PBE gives Pd2CuIn (space group P-6m2) (at 4 GPa) a calculated band gap of 0.00 eV. PBE predicts that NbAl2 (space group No. 225) has a density ρ of 4.000 g/cm3, an average nearest-neighbor distance of 2.705 angstrom, a cell parameter a of 6.248 angstrom and a ⟨dNN⟩ (Nb site, 8-fold coordination) of 2.705 angstrom. HSE06@PBE gives sinoite (disilicon dinitride oxide) (+3% uniaxial strain along [010], other dimensions held) a calculated Eg^dir of 6.229 eV. PBE gives a two-dimensional crystal of Zr2SnPtSe8 (+0.8% uniaxial strain along a shortest lattice vector) a calculated Eg^dir of 0.397 eV. MACE-MPA-0 (machine-learned potential) gives TaW2Nb2 (space group No. 139) a GH of 66.91 GPa, an E_Hill of 184.4 GPa, an elastic stiffness coefficient c11 of 423.3 GPa, an elastic stiffness coefficient c12 of 167.2 GPa, an elastic stiffness coefficient c13 of 164.3 GPa and an elastic stiffness coefficient c33 of 426.5 GPa. PBEsol predicts that Y2Re4SiGeC2 (space group No. 38) (-3.6% biaxial strain in the (001) plane, other dimensions held) has an energy difference ΔE with respect to the unstrained lattice of 67.98 meV/atom and an average in-plane normal stress (+ tensile, − compressive) of -20.40 GPa. As measured, unstrained SrTiO3 (cubic perovskite, Pm-3m) has a smallest direct gap of 3.75 eV. HSE06 gives cubic strontium titanium trioxide (+3% biaxial strain in the (001) plane) a calculated Eg^dir of 3.584 eV. PBEsol gives CdRuP2 (space group No. 160) a volume per atom of 20.3 Å³ per atom. PBEsol predicts that sodium chromium oxide (space group No. 12) (at 12 GPa) has a maximum local spin moment of 2.613 μB. MACE-MPA-0 (machine-learned potential) predicts that Ca2CdGeO5 (space group Pmm2) (remark: without LO-TO splitting) has a top zone-centre optical mode of 740 1/cm. WC predicts that Na4SiCO6 (space group No. 5) has a volume per atom of 12.5 Å³ per atom. PBEsol predicts that VTaGe4 (space group No. 26) (+1% uniaxial strain along [001]) has an electronic density of states near the Fermi level (within about 0.4 eV) of 0.565 states/eV per atom, an energy difference ΔE with respect to the unstrained lattice of 0.820 meV/atom and an axial stress under uniaxial loading (tensile positive) of 1.897 GPa.